Calculated properties

We ran rev-vdW-DF2 on an ordered monolayer of the carboxylic acid C11H5F17O2 (R-COOH → RCOO* + H*, R = 1H,1H,2H,2H-perfluorodecyl, H* on a surface anion) on clean (001) surface of monoclinic HfO$_{2}$ (grafting density 1.9 molecules/nm², 1 per simulation cell) (remark: not checked against measurements; includes a rearrangement of the surface) and found that its reaction energy per molecule (from the uncoated surface and the gas, negative if favourable) is -3.48 eV and its reaction energy per area (from the uncoated surface and the gas, negative if favourable) is -6.6 eV/nm².
When the reaction O-H* + O-SiCl3* → (O)2SiCl2* + HCl (later ligand exchange; following O-H* + SiCl4 → O-SiCl3* + HCl; the grafted Si is bonded to one O of the surface) on hydroxyl-covered α-Al$_{2}$O$_{3}$(0001) surface bearing 15.3 bridging OH groups nm⁻² (1.37 nm² supercell) is calculated with transition-state theory on ωB97M-V//r²SCAN+rVV10 (remark: r2SCAN+rVV10 missed its lab check on barriers; the products lie above the transition state), the log10 of the rate constant of crossing the barrier in s⁻¹ (100 °C) is 3.3, the log10 of the rate constant of crossing the barrier in s⁻¹ (200 °C) is 5.1, the log10 of the rate constant of crossing the barrier in s⁻¹ (300 °C) is 6.3 and the log10 of the rate constant of crossing the barrier in s⁻¹ (400 °C) is 7.1.
When an O atom (bonded to 2 Ga and 1 Zn at 1.85 to 2.00 Å) in amorphous InGaZnO4 of low density (4.75 g/cm³) (defect-free, quenched sample 6) is calculated with LAK on r²SCAN geometries (remark: such values missed their lab check; a learned potential made the glass), the quadrupole coupling C_Q of ¹⁷O is 4.45 MHz.
We ran LAK + Landauer transport on the fcc Cu(111) / 12 H atoms per nm² / fcc Cu(111) junction (listed from the bottom up, close-packed rows parallel, the two leads aligned) (remark: the same calculation in r2SCAN missed its lab check on sharp joins of pure metals; an idealized interface) and found that its specific resistance is 0.289 fΩ m², its mean electron reflection probability is 24.4 % and its Landauer conductance per area is 0.8446 ×10¹⁵ S/m².
When boron-doped wurtzite AlN (4.17% of cation sites) ((0001) film, +2% biaxial strain, Al$_{46}$B$_{2}$N$_{48}$ SQS cell, homogeneous polarization switching via the h-BN-like structure) is calculated with PBEsol (remark: not checked against measurements), the switching barrier is 264.8 meV per formula unit and the energy of the reversed state relative to the start, with the dopants left in place is 0.0 meV per formula unit.
We ran r²SCAN+rVV10 on the reaction Cl* + H* → HCl(g) (recombinative desorption) with one atom from each of two neighbouring top atoms that aren't dimerised (GeH-Cl and GeH-H) on otherwise H-covered Si(001)-2×1, with its top two layers of Ge (2.36 nm² supercell) (remark: not checked against measurements) and found that its reaction energy (to the separated products) is 0.50 eV.
When Se on the As site in zinc-blende aluminum arsenide (F$\bar{4}$3m) is calculated with r²SCAN with HSE06 band edges + a hydrogenic model with r²SCAN's band mass (remark: this method missed its lab check), the transition level above valence band (+1/0) is 2.05 eV and the transition level below conduction band (+1/0) is 0.04 eV.
We ran r²SCAN + T-matrix and Boltzmann transport on indium vacancies in zinc-blende indium phosphide (defects of charge -3 at 1 × 10²⁰ cm⁻³, no scattering by free electrons or holes) (remark: this method missed its lab check on dopants that give free carriers; the defect's scattering is probably a little low; the change in the bonds probably reaches beyond the atoms calculated; a lower structure may have been missed; this charge state may not be the stable one) and found that its lattice thermal conductivity at 300 K (free paths limited by boundaries to 20 nm) is 2.94 W/(m K), its lattice thermal conductivity at 300 K (free paths limited by boundaries to 100 nm) is 5.18 W/(m K) and its lattice thermal conductivity at 300 K (free paths limited by boundaries to 1000 nm) is 8.64 W/(m K).
We ran r2SCAN on the shifted (110) APB in ZnS (zinc sulphide) (F$\bar{4}$3m) (laterally displaced from the ideal structure) (remark: not checked against measurements) and found that its fault energy is 523 mJ/m².
We ran PBEsol + non-self-consistent spin-orbit coupling on rescaled r²SCAN geometries on a freestanding 0.88 nm thick membrane with (111) surface orientation, made of Rh (rhodium metal) (Fm$\bar{3}$m) ([1$\bar{2}$1] transport, 4 ML slab, 300 K) (remark: not checked against measurements) and found that its ballistic conductance per width is 20.6 G₀/nm, its ballistic conductance per cross-sectional area is 1.83 ×10¹⁵ S/m², its ratio to the bulk's ballistic conductance per area is 0.804 and its ratio to the bulk's conductivity (at the same constant relaxation time) is 0.671.
When an adlayer of atomic I on Al-terminated γ-TiAl(110) (supercell area of 1.37 nm²) is calculated with rev-vdW-DF2 (remark: the surface itself rearranges), the work function (7.3 per nm²) is 5.17 eV and the mean Bader charge per adsorbate (7.3 per nm²) is -0.66 e.
We ran PBEsol on orthorhombic antipolar Hf$_{0.5}$Zr$_{0.5}$O$_{2}$ (space group No. 61, Pbca) containing lanthanum on 6.25% of its cation sites and charge-balancing oxygen vacancies on 1.56% of its O sites (coherent with the (001) plane of the polar phase at 0% biaxial strain, in its own most stable orientation, one SQS supercell (Hf$_{15}$Zr$_{15}$La$_{2}$O$_{63}$)) (remark: not checked against measurements) and found that its shortest edge of the pseudocubic cell is 5.060 Å, its middle edge of the pseudocubic cell is 5.090 Å and its longest edge of the pseudocubic cell is 5.271 Å.